formula	space group	theory	result
Ni2IrSb6	No. 162	r2SCAN meta-GGA	d_NN(Ni–Sb) 2.53 Å; d_NN(Ir–Sb) 2.65 Å
Cu6Ga2Al	C2/m	r2SCAN meta-GGA	volume per atom 12.5 Å3/atom
VCr4Al	No. 216	HSE06 hybrid DFT	calculated band gap 0.00 eV
trigonal weberite Na2MnGaF7	-	HSE06 hybrid DFT	max. abs. magnetic moment per Mn atom (within atomic spheres) 4.24 μB
C2H6N6O2	Cc	r2SCAN+rVV10	effective hole mass along a direction tilted 2° from the normal to the b–c plane 2.8 m_0; m_h at 2° to [001] 7.6 m_0
Ba2Pt4CuIn3	No. 115	r2SCAN meta-GGA	reflectance at a wavelength of 450 nm 48 %; reflectance at a wavelength of 550 nm 51 %; reflectance at a wavelength of 633 nm 57 %; reflectance at a wavelength of 650 nm 58 %
BaCaLa2Pt	P4/mmm	r2SCAN meta-GGA	E_f -0.47 eV/atom
SrAu3Al2	No. 63	r2SCAN meta-GGA	unscreened free-carrier plasma energy ħω_p 3.98 eV; minimum unscreened ħω_p over polarizations 3.54 eV; energy of the lowest plasmon mode 10.58 eV; −Re(ε)/Im(ε) at a wavelength of 633 nm 0.18; opaque-surface solar absorptance α_sol 39 %; daylight transmittance of a 10 nm film 29 %